{"formula": "amorphous Ga-Zn-O with Ga:Zn = 5:1", "case": "O atom (bonded to 3 Ga; 3.54 Å from the defect) at interstitial H (charge +1; as a hydroxyl; nearest metals Ga at 2.5 Å, Ga at 2.6 Å, Ga at 3.1 Å, Ga at 3.4 Å and Ga at 3.5 Å)", "xc": "DFT-r2SCAN", "remark": "such values missed their lab check; a learned potential made the glass", "quadrupole coupling C_Q of ¹⁷O [MHz]": 5.74, "field-gradient asymmetry η": 0.06}
{"formula": "In-Ga-Zn oxide (amorphous, 2:3:1 metal atomic ratio)", "case": "O atom (bonded to 3 Ga; 3.23 Å from the defect) at interstitial H (charge +1; as a hydroxyl; nearest metals Ga at 2.4 Å, Ga at 2.5 Å, In at 2.7 Å, Ga at 2.9 Å and Ga at 3.0 Å)", "xc": "DFT-r2SCAN", "remark": "such values missed their lab check; a learned potential made the glass", "quadrupole coupling C_Q of ¹⁷O [MHz]": 5.70, "field-gradient asymmetry η": 0.52}
{"formula": "In-Ga-Zn oxide (amorphous, 1:3:2 metal atomic ratio)", "case": "O atom (bonded to 2 Ga and 1 Zn at 1.83 to 1.93 Å), defect-free, quenched sample 6", "xc": "r²SCAN with semicore states", "remark": "such values missed their lab check; a learned potential made the glass", "quadrupole coupling C_Q of ¹⁷O [MHz]": 5.37}
{"formula": "amorphous In-Zn-O with In:Zn = 1:2", "case": "O atom (bonded to 2 In and 1 Zn at 1.98 to 2.08 Å), defect-free, quenched sample 6", "xc": "LAK on r²SCAN geometries", "remark": "such values missed their lab check; a learned potential made the glass", "quadrupole coupling C_Q of ¹⁷O [MHz]": -3.78}
{"formula": "In-Ga-Zn oxide (amorphous, 2:1:3 metal atomic ratio)", "case": "O atom (bonded to 2 In and 2 Zn; to 1 In and 2 Zn without the defect; 2.90 Å from the defect) at interstitial H (charge -1; as H on metal; nearest metals Zn at 1.7 Å, In at 1.9 Å, Zn at 2.9 Å, Zn at 3.4 Å and Ga at 3.5 Å)", "xc": "DFT-r2SCAN", "remark": "such values missed their lab check; a learned potential made the glass; usually not the lowest form at this charge; includes a lasting rearrangement of the glass", "quadrupole coupling C_Q of ¹⁷O [MHz]": 1.78, "field-gradient asymmetry η": 0.22}
{"formula": "In-Ga-Zn oxide (amorphous, 3:2:1 metal atomic ratio)", "case": "O atom (bonded to 3 In and 1 Zn; 2.42 Å from the defect) at an O vacancy (charge +2; the missing O was bonded to 1 In, 1 Ga and 2 Zn; nearest metals Ga at 2.3 Å, Zn at 2.3 Å, Zn at 2.5 Å, In at 2.6 Å and Zn at 3.1 Å)", "xc": "DFT-r2SCAN", "remark": "such values missed their lab check; a learned potential made the glass", "quadrupole coupling C_Q of ¹⁷O [MHz]": 5.73, "field-gradient asymmetry η": 0.51}
{"formula": "amorphous In-Zn-O with In:Zn = 2:1", "case": "O atom (bonded to 2 In and 1 Zn; to 2 In and 2 Zn without the defect; 2.15 Å from the defect) at an O vacancy (charge +2; the missing O was bonded to 4 In; nearest metals In at 2.4 Å, In at 2.4 Å, In at 2.7 Å, In at 2.9 Å and Zn at 3.6 Å)", "xc": "DFT-r2SCAN", "remark": "such values missed their lab check; a learned potential made the glass", "quadrupole coupling C_Q of ¹⁷O [MHz]": 5.04, "field-gradient asymmetry η": 0.48}
{"formula": "amorphous-phase Ga2O3", "case": "O atom (bonded to 3 Ga; 2.83 Å from the defect) at an O vacancy (charge 0; the missing O was bonded to 3 Ga; nearest metals Ga at 1.4 Å, Ga at 1.6 Å, Ga at 2.3 Å, Ga at 3.1 Å and Ga at 3.6 Å)", "xc": "HSE06 on r²SCAN geometries", "remark": "such values missed their lab check; a learned potential made the glass", "quadrupole coupling C_Q of ¹⁷O [MHz]": 6.60}
{"formula": "amorphous InGaZnO4 (cooled at 3 K/ps)", "case": "O atom (bonded to 1 In, 1 Ga and 1 Zn; to 1 In, 1 Ga and 2 Zn without the defect; 3.34 Å from the defect) at an O vacancy with one H 2.2 Å away (charge -1; as H on metal; the missing O was bonded to 1 In, 1 Ga and 2 Zn; the metals nearest to the vacant site are Ga at 1.7 Å, Zn at 1.8 Å, Zn at 2.3 Å, In at 2.4 Å and Zn at 2.9 Å)", "xc": "LAK on r²SCAN geometries", "remark": "such values missed their lab check; a learned potential made the glass; metals trap two of the electrons, and in HSE06 such forms are almost never as stable as charge +1", "quadrupole coupling C_Q of ¹⁷O [MHz]": 4.19}
{"formula": "amorphous In-Zn-O with In:Zn = 5:1", "case": "O atom (bonded to 3 In and 1 Zn; 3.84 Å from the defect) at interstitial H (charge -1; as H on metal; nearest metals In at 1.8 Å, In at 1.9 Å, In at 2.1 Å, Zn at 3.1 Å and In at 3.4 Å)", "xc": "HSE06 on r²SCAN geometries", "remark": "such values missed their lab check; a learned potential made the glass; the structure isn't a minimum in HSE06; usually not the lowest form at this charge; the sign means little, as η is near 1", "quadrupole coupling C_Q of ¹⁷O [MHz]": -2.05}
{"formula": "In-Ga-Zn oxide (amorphous, 10:1:1 metal atomic ratio)", "case": "O atom (bonded to 4 In; 2.81 Å from the defect) at an O vacancy (charge 0; the missing O was bonded to 4 In; nearest metals In at 1.4 Å, In at 2.1 Å, In at 2.2 Å, In at 2.5 Å and In at 3.8 Å)", "xc": "LAK on r²SCAN geometries", "remark": "such values missed their lab check; a learned potential made the glass; it may ionize in a larger cell", "quadrupole coupling C_Q of ¹⁷O [MHz]": 1.89}
{"formula": "amorphous In-Ga-Zn oxide (In:Ga:Zn = 1:4:1)", "case": "O atom (bonded to 1 In, 1 Ga and 2 Zn; to 1 In, 1 Ga and 1 Zn without the defect; 2.27 Å from the defect) at interstitial H (charge -1; as H on metal; nearest metals Ga at 1.7 Å, Ga at 1.8 Å, Ga at 2.6 Å, Zn at 2.7 Å and In at 3.1 Å)", "xc": "DFT-r2SCAN", "remark": "such values missed their lab check; a learned potential made the glass; usually not the lowest form at this charge", "quadrupole coupling C_Q of ¹⁷O [MHz]": 3.62, "field-gradient asymmetry η": 0.05}
{"formula": "amorphous In-Ga-Zn oxide (In:Ga:Zn = 1:2:1)", "case": "O atom (bonded to 2 Ga and 1 Zn; 3.63 Å from the defect) at interstitial H (charge -1; as a hydroxyl; nearest metals Ga at 2.4 Å, Ga at 2.5 Å, In at 3.1 Å, Ga at 3.3 Å and Ga at 3.3 Å)", "xc": "DFT-r2SCAN", "remark": "such values missed their lab check; a learned potential made the glass; metals trap two of the electrons, and in HSE06 such forms are almost never as stable as charge +1; includes a lasting rearrangement of the glass", "quadrupole coupling C_Q of ¹⁷O [MHz]": 6.04, "field-gradient asymmetry η": 0.29}
{"formula": "amorphous In-Ga-O with In:Ga = 1:5", "case": "O atom (bonded to 1 In and 2 Ga; 2.98 Å from the defect) at an O vacancy holding one H (charge +1; as H on metal; the missing O was bonded to 4 Ga; nearest metals Ga at 1.9 Å, Ga at 2.1 Å, Ga at 2.5 Å, Ga at 2.7 Å and Ga at 3.0 Å)", "xc": "HSE06 on r²SCAN geometries", "remark": "such values missed their lab check; a learned potential made the glass; the structure isn't a minimum in HSE06; includes a lasting rearrangement of the glass", "quadrupole coupling C_Q of ¹⁷O [MHz]": 6.92}
{"formula": "amorphous Ga-Zn-O with Ga:Zn = 1:1", "case": "O atom (bonded to 3 Ga; 2.37 Å from the defect) at an O vacancy holding one H (charge -1; as H on metal; the missing O was bonded to 2 Ga and 1 Zn; nearest metals Ga at 1.4 Å, Ga at 2.0 Å, Zn at 2.0 Å, Ga at 3.3 Å and Ga at 3.5 Å)", "xc": "HSE06 on r²SCAN geometries", "remark": "such values missed their lab check; a learned potential made the glass; metals trap two of the electrons; includes a lasting rearrangement of the glass", "quadrupole coupling C_Q of ¹⁷O [MHz]": 5.94}
{"formula": "amorphous In-Ga-O with In:Ga = 1:2", "case": "O atom (bonded to 1 In and 2 Ga at 1.82 to 2.11 Å), defect-free, quenched sample 4", "xc": "LAK on r²SCAN geometries", "remark": "such values missed their lab check; a learned potential made the glass", "quadrupole coupling C_Q of ¹⁷O [MHz]": 5.27}